Calculated properties

p(2×2)-reconstructed Si(100) slab (initially adsorbate-free, tilted dimers) with HF added at an areal density of 0.8 nm⁻², recoil ejection of H from the surface, kick along the outward normal to the H atom, which has 1 H-Si bond to the surface and lies 0.07 Å below the highest atom, 1.18 nm² cell at 0 K / HSE06 on r2SCAN geometries (remark: the same calculation in r2SCAN missed its lab check on differences between elements' cohesive energies) / rigid dissociation energy for loss of neutral H (no atoms relaxed): 3.46 eV
α-quartz SiO2(0001) with 9.7 F per nm², recoil ejection of SiF2 from the surface, kick along the outward normal to the group SiF2 as a whole, which has 2 Si-O bonds to the surface and whose Si lies 1.29 Å below the highest atom, 1.44 nm² cell at 0 K / r2SCAN (remark: not checked against measurements) / E_removal (neutral SiF2 to infinite separation, unrelaxed): 10.53 eV
Si0.5Ge0.5(100)(2×1) with one H at each end of every dimer, after taking up 1.6 × 10¹⁴ HCl/cm², recoil ejection of Cl from the surface, kick along the outward normal to the Cl atom, which has 1 Cl-Si bond to the surface and is outermost, 1.22 nm² cell at 0 K / HSE06 on r2SCAN geometries (remark: not checked against measurements) / rigid dissociation energy for loss of neutral Cl (no atoms relaxed): 4.14 eV
pristine (-111) facet of m-HfO2, recoil ejection of O from the surface, kick along the outward normal to the O atom, which has 3 O-Hf bonds to the surface and lies 0.46 Å below the highest atom, 1.31 nm² cell at 0 K / RPBE on r2SCAN geometries (remark: not checked against measurements) / rigid dissociation energy for loss of neutral O (no atoms relaxed): 9.01 eV
bare TiN(100) + 2.8 F/nm², recoil ejection of F from the surface, kick along the outward normal to the F atom, which has 1 F-Ti bond to the surface and is outermost, 0.71 nm² cell at 0 K / r2SCAN (remark: not checked against measurements) / rigid dissociation energy for loss of neutral F (no atoms relaxed): 6.11 eV